Crystal & Space group & System & Functional & Remark & Result \\
\hline
HgMg$_2$F$_6$ & P-31m & - & r²SCAN+rVV10 & - & net moment 0.00 μB per atom \\
Ca7SbSi8Te8O48 & P1 & - & r²SCANh & the magnetic order is undecided & net moment 0.01 μB per atom \\
BaS$_3$ (barium trisulfide) & P2$_1$2$_1$2 & (121) facet & r²SCAN+rVV10 & - & surface energy 0.45 J/m² \\
CdLiNaO$_2$ & C2/m & - & hybrid DFT (HSE06) & - & calculated least direct gap 2.78 eV; calculated band gap with spin-orbit coupling 2.77 eV \\
cubic pyrochlore scandium pyrogermanate & - & - & DD-RSH-CAM with spin-orbit coupling & - & calculated band gap 7.07 eV \\
Y3BiTe2 & C2/m & - & DFT (r2SCAN) & - & shear modulus 32 GPa; Young's modulus 81 GPa \\
SnCa$_4$S$_5$ & I4/mmm & - & r²SCAN+rVV10 & - & net moment 0.00 μB per atom \\
Cd3ZnSe4 & P-43m & - & r²SCAN+rVV10 & - & surface energy of the lowest termination of (001) 0.589 J/m² \\